| Crystal | Symmetry | Case | Theory | Remark | Result |
|---|---|---|---|---|---|
| the reaction CH3CH2OH* → CH3CH2O* + H* on Mo(110) precovered with 5.3 Br per nm² | - | 1.12 nm² cell | RPBE//rev-vdW-DF2 | the layer rearranges into a higher form than its reference, and a lower one may exist; any barrier to entering the layer is left out | ETS relative to the gas-phase reactant 0.79 eV |
| single H2O inserted into amorphous In-Ga-Zn oxide (2:3:1 cation ratio) as an intact molecule or an OH pair | - | at a site beside a void where it rests at charge 0 as two hydroxyls, with O bonded to In at 2.09 Å, In at 2.21 Å, and O bonded to Zn at 1.94 Å, In at 2.14 Å | hybrid DFT (HSE06) | a learned potential made the glass; not checked against measurements, and a related check on crystals missed; one site in one model | E(2 OH) − E(intact molecule) -0.52 eV |
| amorphous sp²-bonded BN | - | one N2 molecule, at one cell's bottleneck, in a ring of 8 B and 8 N atoms, centred 2.1 Å from the nearest atom of the undisturbed glass, closest contact N to B 1.97 Å | PBE0-D3(BJ) on r2SCAN+rVV10 geometries | not checked against measurements; the glass is a bond-switching model; for the intact gas, which may also react with the glass | bottleneck energy of the easiest permeation path through the glass, relative to the permeant in vacuum 1.67 eV; activation energy for diffusion, from the most stable site to the top of the easiest path through the glass 1.56 eV |
| amorphous InGaZnO4 | - | O atom (of a hydroxyl; neighbours Ga at 1.86 Å (which has 4 O), Zn at 2.04 Å (4 O), Zn at 2.48 Å (5 O); H at 0.985 Å; 0.99 Å from the defect) at interstitial H (charge +1; as a hydroxyl; nearest metals Zn at 2.3 Å, Ga at 2.5 Å, Zn at 2.6 Å, Ga at 2.7 Å and Zn at 3.4 Å) | LAK on r2SCAN geometries | such values missed their lab check; a learned potential made the glass; the sign means little, as η is near 1 | nuclear quadrupole coupling constant C_Q of ¹⁷O -5.64 MHz; asymmetry parameter η of the electric field gradient tensor 0.90 |
| clean (111) facet of Cu | - | reaction RuO4 → RuO3* + O* at a full inhibitor layer of 1-hexyne (bound by BuCCH → C6H9* + ½ H2; 6.1 per nm²), surface cell area 1.48 nm², p = 10 Pa | transition-state theory on optB88-vdW//r2SCAN+rVV10 | not checked against measurements; each molecule is taken to wait as the bound ion; from a constrained structure, not a true saddle; the adsorbed precursor is ionized, so this holds only at about one per cell; the inhibitors move aside, over an unknown barrier; the rate leaves out the wait in a deeper state, so may be far too fast; the top may be a constrained point on the way into the layer; with estimated vibrations | Arrhenius activation energy referenced to the adsorbed state at 250 °C 1.42 eV; log10(k/s⁻¹) from the adsorbed state at 250 °C -1.6 |
| gas-phase reaction MoO2Cl2(AsH3) → MoO2Cl2 + AsH3 | - | - | PBE0-D3(BJ) | - | Mo-As bond length to the leaving ligand in the reactant 3.167 Å; total Wiberg-Mayer bond order to the dissociating ligand 0.16; relaxed force constant of the dissociating bond 7 N/m; net Bader charge on the leaving group in the reactant 0.08 e; non-ZPE-corrected dissociation energy to fragments in their unrelaxed geometries 33 kJ/mol |
| antipolar orthorhombic (Pbca) ZrO2 with Si on 12.5% of the cation sites, with the dopants clustered on neighbouring sites | - | Zr28Si4O64 supercell, zero stress | DFT (PBEsol) | not checked against measurements | smallest pseudocubic lattice constant 4.993 Å; intermediate-length cell edge in the pseudocubic setting 5.038 Å; longest pseudocubic lattice constant 5.201 Å |
| aqueous cleavage of the Si-O bond of Si(CH2Cl)(OH)2-OSiH3 (a cluster model of a low-k film or a silane's monolayer) by acid hydrolysis with H3O⁺ | - | plus 3 explicit H2O, etchant conc. 1 M, proceeding associatively on a path other than the lowest found | ωB97M-V/C-PCM//B3LYP-D4 | this method missed its lab check; probably too high, as the hydronium must stay beside the bond | ΔG‡ at 25 °C (maximum rise in G from the reactants or any prior minimum) 100.1 kJ/mol |
| gaseous AlBr3(py) | - | name: tribromo(pyridine)aluminium | ωB97X-D3(BJ) | - | ZPE 2.619 eV |
| titanium trialuminide (TiAl3) | No. 139 | O_i diffusion, along the fastest axis, almost isotropic, O2 pressure of 1 bar, dilute-solution approximation, compound formation neglected | r2SCAN+rVV10 + harmonic transition-state theory on rescaled r2SCAN geometries and vibrations | not checked against measurements; beyond the dilute limit, so only a formal value | log₁₀[Φ/(atoms m⁻¹ s⁻¹)] at 100 °C 45.0; log₁₀[Φ/(atoms m⁻¹ s⁻¹)] at 400 °C 32.9; log₁₀[Φ/(atoms m⁻¹ s⁻¹)] at 800 °C 27.5 |
| bare W(110) | - | O atom (in CO; bonded to C, and to 2 W of the surface) of the adsorbed product of the step Mo(CO)6 → Mo(CO)5* + CO*, coverage 0.88 per nm² | r2SCAN ΔSCF on r2SCAN+rVV10 geometries | its lab check passed, but had no case like this; the product may have lower forms | BE(O 1s) relative to the Fermi edge with single-line experimental calibration 531.84 eV |
| amorphous GeS2 | - | reaction Ge-S + H2O → Ge-OH + H-S of one molecule with one Ge-S bond, at one 2.26 Å bond picked as typical, with the attacked Ge bonded to 4 S, and the leaving S to 2 Ge at an angle of 82° to the bond | PBE0-D3(BJ) on r2SCAN+rVV10 geometries | not checked against measurements; a learned potential made the glass | energy of the pre-reaction complex relative to the gas-phase molecule and the bare glass 0.00 eV |
| TiN(001)–amorphous Al2O3–TiN(001) junction | - | model's 8 O atoms bonded to two Al and one Ti in the amorphous Al2O3 in a stack | PBEsol on r2SCAN geometries | atoms' shifts narrowly missed their lab check; one small model of the interface; the stack has a lower, rebuilt form; the shift's zero is unsure by a few tenths of an eV | site-averaged initial-state O 1s XPS shift relative to the mean line 3 to 5.5 Å away from the metal in amorphous Al2O3 -0.67 eV; lowest initial-state O 1s chemical shift referenced to the mean peak position in amorphous Al2O3 between 3 and 5.5 Å from the metal -0.96 eV; maximum initial-state O 1s binding energy minus the mean value in the amorphous Al2O3 layer 3–5.5 Å from the metal -0.14 eV |
| La-doped wurtzite GaN with La on 33.3% of cation sites | - | (0001) growth plane, +1% biaxial strain, disorder represented by a single quasi-random Ga32La16N48 supercell | r2SCAN+rVV10 | not checked against measurements | static relative permittivity εr normal to c at constant strain 17.41; static relative permittivity εr along c at constant strain 20.57 |
| β-Si3N4(0001) surface terminated with 6.0 NH2 and 6.0 NH per nm² | - | band of the antisymmetric C-H stretch of CH3 bonded to O (5 modes per cell) at the reacting site after the step N-H* + Hf(OMe)4 → N-Hf(OMe)3* + MeOH, 1.5 nm² supercell | r2SCAN+rVV10 | such values missed their lab check in r2SCAN+rVV10; the product may have lower forms | minimum harmonic wavenumber among the band's modes 2974 cm⁻¹; harmonic wavenumber of the highest mode in the band 3020 cm⁻¹ |
| threefold-coordinated As with a dangling bond (bonded to one Al, one Ga and one In) near the interface of Al2O3 on As-terminated (001) In0.5Ga0.5As | - | 1.0 Å into the In0.5Ga0.5As from interface 2, the lower As-terminated (001) face of In0.5Ga0.5As against Al2O3, total charge +1, reaction: As-H + H in a bond of the channel → bare As + H2 | hybrid DFT (HSE06) | one path at one site in one model; the bonds that change differ from those named; more than one step, with one saddle converged; a lower spin state wasn't relaxed; not checked against measurements | forward activation energy 2.23 eV; reverse activation energy 0.90 eV |
| an isolated pair of neutral Cl and Nb atoms | - | lowest electronic state found, head-on collision, by centre-of-mass energy | scalar-relativistic r2SCAN | not checked against measurements | distance of closest approach r0 at E = 1 eV 1.721 Å; distance of closest approach r0 at E = 3 eV 1.660 Å; distance of closest approach r0 at E = 10 eV 1.514 Å; distance of closest approach r0 at E = 30 eV 1.307 Å; distance of closest approach r0 at E = 100 eV 1.038 Å; distance of closest approach r0 at E = 300 eV 0.795 Å |
| wurtzite aluminum nitride | No. 186 | O interstitial defect, at the energy minimum of the migration path | DFT (PBEsol) | not checked against measurements | relaxation volume of the defect with charge 0 9.3 Å³ |
| OH-terminated α-cristobalite SiO2(101) bearing 4.9 single Si–OH groups per square nanometer | - | C atom (in C4H13MoN2; bonded to 3 H and N; 2.5 Å above the adsorbate-free surface's top heavy atom; one of 2 alike) of the adsorbed product of the step O-Mo(NMe2)3* → O-MoH(NMe2)2* + MeN=CH2 (earlier: Mo(NMe2)4 binds at O-H and loses NMe2 as HNMe2), θ = 0.61 nm⁻² | r2SCAN+rVV10 | not fully relaxed in its magnetic state; the product may have lower forms | shortest C-H bond distance 1.09 Å; max. C-H bond distance 1.10 Å; C-N bond distance 1.46 Å |
| amorphous In-Ga-Zn oxide (In:Ga:Zn = 3:1:2) | - | In atom (neighbours O at 2.02, 2.15, 2.23 and 2.45 Å; nearest metal In at 3.21 Å; 1.73 Å from the defect) with the most spin in its sphere at an O vacancy (charge +1; the missing O was bonded to 2 In, 1 Ga and 1 Zn; nearest metals In at 1.7 Å, In at 1.9 Å, Ga at 2.2 Å, Zn at 3.0 Å and Ga at 3.4 Å) | HSE06 on r2SCAN geometries | not checked against measurements; a learned potential made the glass; it may ionize in a larger cell; this method's Ga and In couplings were 30 to 70% too small in two measured radicals; the isotropic part lacks core polarization; this form is never the stable one in HSE06 | ¹¹⁵In Fermi contact hyperfine coupling 3307 MHz; smallest-magnitude principal value of the ¹¹⁵In hyperfine tensor 3230 MHz; intermediate-magnitude principal value of the ¹¹⁵In hyperfine tensor 3239 MHz; ¹¹⁵In hyperfine coupling tensor principal component (largest in magnitude) 3453 MHz |
| one added water molecule (whole or as two hydroxyls) in amorphous In-Zn oxide (In:Zn = 1:5) | - | - | DD-PBE0 | a learned potential made the glass; not checked against measurements, and a related check on crystals missed | standard deviation over sites beside voids of the energy as two hydroxyls less that as the whole molecule 0.13 eV |
| substrate-free ZrO2 film with a thickness of 6 cation layers, cut parallel to the (010) plane of the polar Pca21 crystal | - | polar axis along c, under -1.5% biaxial strain, clean surfaces | one-shot HSE06 on r2SCAN+rVV10 orbitals and geometries | not checked against measurements; the k-mesh can miss a band edge | average ionization potential of the two surfaces 8.11 eV; mean electron affinity of the two faces 2.72 eV; calculated Eg (counting any surface states) 5.4 eV |
| reaction Ti(CH3CH(CH3)O)(NH2)* → Ti(CH3CH(CH3)O)(NH)* + H* on N/Ti-terminated TiN(100) | - | - | rev-vdW-DF2 | this method missed its lab check; the barrier may be too low, as DFT didn't follow the whole path | reaction barrier measured from the adsorbed reactant 0.82 eV |
| EtOH adsorbed on Si(100)-(2×1), with one OH and one H on each dimer, and every OH on the same side of the row | - | intact molecule, surface coverage 0.85 nm^-2 | r2SCAN+rVV10 in VASP | not checked against measurements | adsorption energy (negative if bound) -0.82 eV |
| ZB gallium arsenide | - | O interstitial defect, defect charge of 0 | DFT (r2SCAN) | such values missed their lab check; one k-point can split like atoms by about 0.3 eV | ΔEB(As 3d) w.r.t. perfect bulk (initial-state approx., 1 atom, 4.3 Å from defect center) 0.04 eV; ΔEB(As 3d) w.r.t. perfect bulk (initial-state approx., 1 atom, 5.0 Å from defect center) -0.06 eV |
| the gas-phase oxidative addition RhCl(CO)2 + H2 → RhH2Cl(CO)2 | - | - | ωB97X-D3(BJ) | a species has a lower, rearranged form | r(H···H) in the product, broken bond 1.48 Å; residual Mayer bond order of the cleaved H-H bond in the product 0.12; newly formed Rh–H bond distance in the product 1.54 Å; Rh–H Mayer bond order in the product (new bond) 0.85; Hirshfeld charge of the rhodium atom in the product 0.22 e |
| PF3 adlayer on the Co/Si-terminated CoSi(100) surface | - | 1.17 nm² surface supercell | rev-vdW-DF2 | not checked against measurements | E_ads per adsorbate at 0.9 nm⁻² (average, negative = bound) -1.85 eV; E_ads per adsorbate at 1.7 nm⁻² (average, negative = bound) -1.85 eV; E_ads per adsorbate at 2.6 nm⁻² (average, negative = bound) -1.87 eV; E_ads per adsorbate at 3.4 nm⁻² (average, negative = bound) -1.86 eV; E_ads per adsorbate at 4.3 nm⁻² (average, negative = bound) -1.85 eV; E_ads per adsorbate at 5.1 nm⁻² (average, negative = bound) -1.84 eV |
| sapphire (alumina) | - | Al vacancy, lowest-energy structure taken separately for each charge | hybrid DFT (HSE06) | the supercell may bias an open shell's anisotropy; not checked against measurements | (-2/-3) charge transition level above the VBM at -1.5% hydrostatic volume change 1.915 eV; (-2/-3) charge transition level above the VBM at +1.5% hydrostatic volume change 1.856 eV; defect level E(-2/-3) − Ev, (001) biaxial strain of -2% 1.885 eV; defect level E(-2/-3) − Ev, (001) biaxial strain of +2% 1.687 eV; ε(-2/-3) − E_VBM for the lowest-energy orientation under [100] uniaxial stress at -1% strain 1.898 eV; ε(-2/-3) − E_VBM for the lowest-energy orientation under [100] uniaxial stress at +1% strain 1.861 eV |
| monoclinic hafnium oxide | - | Ca–N complex (Ca_Hf–N_O), charge +2, at a 3-fold site of O, C1 symmetry, atom: the defect's N, with 2 O, 2 Hf and 1 Ca as neighbours | DFT (r2SCAN) | - | on-site force constant along the stiffest axis (all other atoms fixed) 38.7 eV/Å²; on-site IFC (intermediate axis, other atoms fixed) 25.2 eV/Å²; lowest eigenvalue of the single-atom Hessian (all other atoms frozen) 6.21 eV/Å² |
| NiSi(010) (clean surface, Pnma indexing, b = shortest axis) | - | surface Ni atom (bonded to 4 Si, and to Ga of the adsorbate; 0.1 Å above the adsorbate-free surface's top heavy atom) beside reacted GaEt3 (split into C2H5Ga (on Ni) and 2 × C2H5 (on Si)), θ = 0.89 nm⁻² | RPBE ΔSCF on r2SCAN+rVV10 geometries | its lab check passed, but had no case like this; the thin slab distorts; the surface is metastable, as it has a lower form; its calibration, in a metal, may not carry over; other products may be lower | BE(Ni 2p3/2) relative to the Fermi edge with single-line experimental calibration 853.26 eV |
| amorphous In-Zn oxide (In:Zn = 1:3) | - | Zn atom (bonded to 5 O; to 4 O without the defect; 2.91 Å from the defect) at an O vacancy (charge +2; the missing O was bonded to 1 In and 4 Zn; nearest metals Zn at 2.0 Å, Zn at 2.0 Å, In at 2.3 Å, Zn at 2.8 Å and Zn at 2.9 Å) | DFT (r2SCAN) | such values missed their lab check; a learned potential made the glass; the sign means little, as η is near 1 | C_Q(⁶⁷Zn) -16.9 MHz; asymmetry parameter η of the electric field gradient tensor 1 |
| silicon carbide (SiC) | No. 186 | 4H polytype, [10-10] uniaxial compression, all other stress components zero | DFT (PBEsol) | - | compressive load per unit instantaneous area at 12% axial shortening 56.4 GPa; compressive load per unit instantaneous area at 14% axial shortening 62.0 GPa; compressive load per unit instantaneous area at 16% axial shortening 64.1 GPa; compressive load per unit instantaneous area at 18% axial shortening 63.2 GPa; compressive load per unit instantaneous area at 20% axial shortening 54.2 GPa |